Calculated properties

## Zn3Mn2Si4O14 (C2/c)
r2SCAN+U results
distance between the nearest silicon and oxygen atoms: 1.61 Å
distance between the nearest manganese and oxygen atoms: 1.88 Å
distance between the nearest zinc and oxygen atoms: 1.97 Å

## HfMoGa6 (P4/mmm)
r2SCAN results
NN Ga–Ga separation: 2.69 Å
distance between the nearest hafnium and gallium atoms: 2.69 Å
distance between the nearest molybdenum and gallium atoms: 2.69 Å

## Co6Al5Ge (Cmmm)
r2SCAN results
distance between the nearest cobalt and germanium atoms: 2.43 Å
distance between the nearest cobalt and aluminum atoms: 2.44 Å

## YGa3Br6 (P21/c)
r2SCAN+rVV10 results
distance between the nearest yttrium and bromine atoms: 2.79 Å
distance between the nearest gallium and bromine atoms: 2.90 Å

## BaBeUN3 (P21/m)
r2SCAN results
distance between the nearest beryllium and nitrogen atoms: 1.67 Å
distance between the nearest uranium and nitrogen atoms: 2.21 Å
distance between the nearest barium and nitrogen atoms: 2.87 Å

## Fr3NbTeS3 (R3m)
r2SCAN+rVV10 results
distance between the nearest niobium and sulfur atoms: 2.27 Å
distance between the nearest niobium and tellurium atoms: 2.68 Å
distance between the nearest francium and sulfur atoms: 3.62 Å

## BaCu2Sn2 (P4/nmm)
r2SCAN results
distance between the nearest copper and tin atoms: 2.66 Å
distance between the nearest barium and copper atoms: 3.52 Å

## Cs2IrO2F4 (C2/m)
r2SCAN results
distance between the nearest iridium and oxygen atoms: 1.78 Å
distance between the nearest iridium and fluorine atoms: 1.96 Å
distance between the nearest cesium and fluorine atoms: 3.15 Å

## Tm (R-3m)
r2SCAN results
NN Tm–Tm separation: 3.48 Å

## KAg2NpCl8 (P-1)
r2SCAN+rVV10 results
distance between the nearest silver and chlorine atoms: 2.48 Å
distance between the nearest neptunium and chlorine atoms: 2.59 Å
distance between the nearest potassium and chlorine atoms: 3.14 Å

## ω-Fe
r2SCAN results
NN Fe–Fe separation: 2.40 Å

## Rb6OBr4 (R-3c)
r2SCAN+rVV10 results
distance between the nearest rubidium and oxygen atoms: 2.71 Å
distance between the nearest rubidium and bromine atoms: 3.36 Å